compound & symmetry & system & theory & result \\
\hline
ScInW2O8 & P-3m1 & - & r²SCAN & average volume per atom 18.0 Å³/atom \\
InLaMgZn2 & I-4m2, tetragonal & - & GGA-PBEsol & product of resistivity and electron mean free path in the ab plane 15.57 10⁻¹⁶ Ω m²; (ρλ)_c 14.10 10⁻¹⁶ Ω m²; ν (Hill average) 0.249; longitudinal wave velocity of the polycrystalline aggregate 4.329 km/s; isotropic aggregate VS 2.503 km/s; Debye temperature derived from elastic moduli 296.0 K \\
fergusonite NbO4Y & - & - & MACE-MPA-0 (machine-learned potential) & formation energy per atom -3.27 eV/atom \\
Ga2Se6Sr3 & I4/mmm, tetragonal & - & r²SCAN & average volume per atom 27.6 Å³/atom \\
CuAu-ordered CuGaS2 & P-4m2 & on the lattice of CuAlS2 & r²SCAN & mean nearest-neighbour (NN) spacing 2.275 Å; ⟨dNN⟩ (Ga site, 4-fold coordination) 2.294 Å \\
La4Se3Sn & I4/mmm, tetragonal & ε_[100] = -0.8%, uniaxial & r²SCAN & DOS within ~0.2 eV of EF 0.435 states/eV per atom; strain energy Es 0.927 meV atom⁻¹; stress along the uniaxial loading direction (positive for tension) -1.253 GPa \\
BaPdTe & I4_1md, tetragonal & - & SevenNet-l3i5 (machine-learned potential) & average volume per atom 30.4 Å³/atom \\
InN3Sc2 & P2/m, monoclinic & - & HSEsol & calculated smallest valence-to-conduction band gap at the same k-point 1.817 eV \\